First-principles data

With DFT-r2SCAN, we obtain for tetragonal Ga1 Ir2 Ti1 Y1 (space group I-4m2) a mean imaginary part of the interband dielectric function from 800 to 2500 nm of 32.

Calculations on orthorhombic Se2 Te1 (space group Cmmm) with r²SCAN+rVV10 yield a mean imaginary part of the interband dielectric function from 800 to 2500 nm of 8.8.

Calculations on KHPo (space group Pm) with r²SCAN+rVV10 yield a volume of 30.1 A^3/atom.

With r²SCAN+rVV10, we obtain for monoclinic Au1 Fe1 Sb6 (space group C2/m) a ρλ product along the least favorable axis of 44.2 ×10⁻¹⁶ Ω m² and a spin polarization of the current of 47 %.